Simulation summary

With DFT (r2SCAN), we obtain for a Zn atom (bonded to 4 O at 1.91 to 2.06 Å) in non-crystalline Ga-Zn oxide of metal composition Ga:Zn = 2:1 (defect-free, quenched sample 8) (remark: such values missed their lab check; a learned potential made the glass) a C_Q (e²qQ/h) of ⁶⁷Zn of 36.5 MHz and an electric-field-gradient (EFG) asymmetry η of 0.09. Calculations on a single phosphorus adatom supported on monolayer PtSe₂ in the 1T phase with rev-vdW-DF2 (remark: not checked against measurements; the adatom is metastable, as it's lower once it enters or rearranges the surface) yield an adsorption energy relative to the free atom (negative = bound) of -2.057 eV. With HISS, we obtain for a Ga-on-Zn antisite adjacent to a Zn monovacancy in GaInO₄Zn in P2/m (with its cations ordered, net spin 1 μB at charge +2 and 0 μB at charge +1) (remark: one charge is never the lowest (negative U); this method missed its lab check) a (+/2+) charge transition level above the VBM of 1.58 eV and a (+/2+) charge transition level below the CBM of 2.47 eV. With ωB97X-D3(BJ), we obtain for the gas-phase protolysis Si(CH3)(N(CH3)2)(NH2)2 + NH3 → Si(N(CH3)2)(NH2)3 + CH4 a length of the first reactant's silicon–carbon bond undergoing reaction of 1.87 Å, a Mayer bond index for the Si-C bond that reacts in the first reactant of 1.13, a Hirshfeld atomic charge on silicon in reactant 1 of 0.45 e, an internuclear distance of the reacting H–N bond in the second reactant of 1.01 Å and a Mayer bond index for the H-N bond that reacts in the second reactant of 1.00. With PBEsol ΔSCF on r2SCAN+rVV10 geometries, we obtain for an Al atom (in CH3Al; bonded to C, and to 3 N of the surface) of reacted AlMe3 (split into CH3Al (on N) and 2 × CH3 (on Si)) on bare β-Si3N4(10-10) (coverage 0.76 per nm²) (remark: not checked against measurements; other products may be lower) an E_B(Al 2p3/2) − E_B(Al 2p3/2, Al bonded to 3 C in gaseous AlMe3) of 0.17 eV. Calculations on an O atom (neighbours Zn at 1.92 Å (which has 4 O), Zn at 1.92 Å (4 O), Zn at 2.01 Å (4 O), Zn at 2.20 Å (4 O)) in amorphous In-Zn oxide (In:Zn = 1:2) (defect-free, quenched sample 3, 1 eV broadening, energy scale calibrated to ZnO's measured peak) with r2SCAN with a full core hole (remark: such values missed their lab check; a learned potential made the glass) yield an E_onset (O K-edge, σ = 0.25 Mb) of 531.84 eV, an E_centroid (O K-edge XAS, 528–548 eV) of 538.70 eV and an O K-edge absorption peak energy (single peak) of 534.4 eV. Calculations on a Zn atom (bonded to 4 O; 3.93 Å from the defect) at an O vacancy (charge +2; the missing O was bonded to 3 In; nearest metals In at 1.9 Å, In at 2.2 Å, In at 2.5 Å, In at 3.0 Å and In at 3.2 Å) in amorphous In-Zn oxide (In:Zn = 2:1) with LAK on r2SCAN geometries (remark: such values missed their lab check; a learned potential made the glass) yield a C_Q (e²qQ/h) of ⁶⁷Zn of -12.9 MHz. Calculations on an O atom (bonded to 2 Ga and 1 Zn; 2.79 Å from the defect) at an O vacancy holding one H (charge +1; as H on metal; the missing O was bonded to 2 Ga and 1 Zn; nearest metals Ga at 1.8 Å, Ga at 2.7 Å, Zn at 3.0 Å, Zn at 3.5 Å and Ga at 3.6 Å) in non-crystalline Ga-Zn oxide of metal composition Ga:Zn = 1:1 with DFT (r2SCAN) (remark: such values missed their lab check; a learned potential made the glass) yield an electric quadrupole coupling constant C_Q of the O-17 nucleus of 5.11 MHz and an electric-field-gradient (EFG) asymmetry η of 0.45. Calculations on a TiCl adsorbate on Al-terminated Al₃Ti(110) bearing 10.7 C atoms nm⁻² (1.4 nm² cell) with rev-vdW-DF2 (remark: the surface itself rearranges; an adsorbed state may be short-lived; the layer has a lower arrangement that the search missed; may include a further rebuilding of the surface) yield a ΔWF on adsorption of -0.05 eV and an upper end of the adsorbate's harmonic vibrational spectrum of 313 cm-1. Calculations on the reaction SiHOC(CH3)(CHC(CH3)(O))* → acac* + SiH* on Ir(100) (acac: acetylacetonate) with optB88-vdW//rev-vdW-DF2 (remark: the same calculation in rev-vdW-DF2 missed its lab check) yield an activation barrier relative to the adsorbed reactant of 0.31 eV. Calculations on polar orthorhombic (Pca21) Hf0.75Zr0.25O2 with Ti on 6.25% of the cation sites (stress-free, one quasi-random Hf23Zr7Ti2O64 cell, single domain, axis 1 the long one and 3 along the polarization as counted from fluorite) with DFT (r2SCAN) (remark: not checked against measurements) yield an elastic stiffness constant C44 of 90 GPa, an elastic stiffness constant C55 of 79 GPa and an elastic stiffness constant C66 of 126 GPa. Calculations on an O atom (bonded to 4 In; 2.91 Å from the defect) at an O vacancy holding one H (charge +1; as H on metal; the missing O was bonded to 3 In; nearest metals In at 1.9 Å, In at 2.0 Å, In at 2.1 Å, In at 3.6 Å and In at 3.7 Å) in non-crystalline In-Zn oxide of metal composition In:Zn = 5:1 with DFT (r2SCAN) (remark: such values missed their lab check; a learned potential made the glass; the sign means little, as η is near 1) yield an electric quadrupole coupling constant C_Q of the O-17 nucleus of -2.95 MHz and an electric-field-gradient (EFG) asymmetry η of 0.90.